Simulation summary

At the r²SCAN+rVV10 level, K$_{4}$H$_{3}$Cl (Cmmm) shows a conduction-band effective mass of 0.81 m0.
At the r2SCAN level, Na2TiGeO5 (P4/nmm) shows a conduction-band effective mass of 4.60 m0.
At the r2SCAN level, CsNpOsO$_{6}$ (Imma) shows a conduction-band effective mass of 2.50 m0.
At the r²SCAN+rVV10 level, palladium sulfite (P2$_{1}$/m) shows a conduction-band effective mass of 0.46 m0.
At the r2SCAN level, Ba2PtO4 (I41/acd) shows a conduction-band effective mass of 2.20 m0.
According to r2SCAN, Eu(BH$_{4}$)$_{3}$ (Fm$\bar{3}$c) has a conduction-band effective mass of 22.00 m0.
According to r²SCAN+U, MgFe2PdO6 (R3) has a conduction-band effective mass of 3.60 m0.
At the r2SCAN level, MnGa$_{2}$Se$_{2}$S$_{2}$ (P1) shows a conduction-band effective mass of 1.40 m0.
At the r²SCAN+U+rVV10 level, Cs3HgMn2Cl9 (R-3m) shows a conduction-band effective mass of 0.72 m0.
At the r²SCAN+U level, Na$_{2}$InCrF$_{8}$ (Cmmm) shows a conduction-band effective mass of 5.80 m0.
At the r²SCAN+rVV10 level, C$_{22}$H$_{20}$CuN$_{4}$O$_{6}$ (P$\bar{1}$) shows a conduction-band effective mass of 15.00 m0.
At the r²SCAN+rVV10 level, LiAsBr$_{4}$ (C2/c) shows a conduction-band effective mass of 2.20 m0.